NbPdSi (I4mm) by SevenNet-l3i5 (machine-learned potential) → G_Hill 21.78 GPa, E_Hill 62.73 GPa, elastic stiffness coefficient c11 185.9 GPa, elastic stiffness coefficient c12 179.5 GPa, elastic stiffness coefficient c13 159.6 GPa, elastic stiffness coefficient c33 198.6 GPa
Sr2Ag4AlPbGe2 (C2) by PET-MAD-S 1.6 (machine-learned potential) → G_Hill 28.67 GPa, E_Hill 73.62 GPa, highest zone-center phonon frequency of the computed cell 265.1 cm⁻¹, mixing energy relative to SrAg2PbGe and SrAg2AlGe in the Imm2 structure -10.75 meV atom⁻¹, Poisson's ratio (Hill) 0.284, longitudinal acoustic velocity (polycrystalline average) 3.656 km/s
ordered In0.4Al0.6P (I-4m2) by PET-OMAD-S (machine-learned potential) → G_Hill 35.36 GPa, E_Hill 91.74 GPa, elastic stiffness coefficient c11 132.5 GPa, elastic stiffness coefficient c12 35.72 GPa, elastic stiffness coefficient c13 59.16 GPa, elastic stiffness coefficient c33 105.8 GPa
Ta6C5 (C2/m) by PET-OMAD-S (machine-learned potential) → G_Hill 138.1 GPa, E_Hill 351.5 GPa, Poisson's ratio (Hill) 0.272, longitudinal acoustic velocity (polycrystalline average) 5.482 km/s, polycrystalline transverse sound velocity 3.067 km/s, Debye temperature from elastic constants 446.7 K